Computed values

Compound	Symmetry	Theory	Result
Sb2Te3	C2/m	r2SCAN+rVV10	per cent change in a-axis length for a unit-cell volume change of 1 per cent 0.20; percent change in lattice parameter b per 1% change in volume 0.08; percent c-axis strain at 1% volumetric strain 0.75
orthorhombic Gd₂Si₂O₇	Pnma	r2SCAN meta-GGA	per cent change in a-axis length for a unit-cell volume change of 1 per cent 0.43; percent change in lattice parameter b per 1% change in volume 0.18; percent c-axis strain at 1% volumetric strain 0.39
Cs₂Te₂	Pbam	r2SCAN+rVV10	per cent change in a-axis length for a unit-cell volume change of 1 per cent 0.41; percent change in lattice parameter b per 1% change in volume 0.32; percent c-axis strain at 1% volumetric strain 0.27
NbVO₅	Pnma	r2SCAN meta-GGA	per cent change in a-axis length for a unit-cell volume change of 1 per cent 0.29; percent change in lattice parameter b per 1% change in volume 0.29; percent c-axis strain at 1% volumetric strain 0.42
InF₃	R3̄c	r2SCAN meta-GGA	per cent change in a-axis length for a unit-cell volume change of 1 per cent 0.58; percent c-axis strain at 1% volumetric strain -0.16
ErTi₂Ga₄	I4/mmm	r2SCAN meta-GGA	per cent change in a-axis length for a unit-cell volume change of 1 per cent 0.29; percent c-axis strain at 1% volumetric strain 0.42
Al₆Ge₅	R3̄c	r2SCAN meta-GGA	per cent change in a-axis length for a unit-cell volume change of 1 per cent 0.35; percent c-axis strain at 1% volumetric strain 0.29
Sn₇GeO₁₆	Immm	r2SCAN meta-GGA	per cent change in a-axis length for a unit-cell volume change of 1 per cent 0.41; percent change in lattice parameter b per 1% change in volume 0.42; percent c-axis strain at 1% volumetric strain 0.17
AgScTe2	P-3m1	r2SCAN+rVV10	per cent change in a-axis length for a unit-cell volume change of 1 per cent 0.33; percent c-axis strain at 1% volumetric strain 0.34
W₅N₆	P6₃/mcm	r2SCAN meta-GGA	per cent change in a-axis length for a unit-cell volume change of 1 per cent 0.34; percent c-axis strain at 1% volumetric strain 0.32
FeTaTe₃	P2₁/m	r2SCAN+rVV10	per cent change in a-axis length for a unit-cell volume change of 1 per cent 0.57; percent change in lattice parameter b per 1% change in volume 0.19; percent c-axis strain at 1% volumetric strain 0.15
Ag₆GeO₄(SO₄)	I4₁/amd	r2SCAN meta-GGA	per cent change in a-axis length for a unit-cell volume change of 1 per cent 0.38; percent c-axis strain at 1% volumetric strain 0.25